{"compound": "Y-Pd-Ga compound Y₂PdGa₇", "space_group": "#99", "system": "neutral Ga vacancy defect (Vac_Ga) (site 5 of 5), calculated in a cell of 30 atoms", "method": "PBEsol", "D(E) averaged from about 0.4 eV below to about 0.4 eV above EF [states/eV per atom]": 0.305}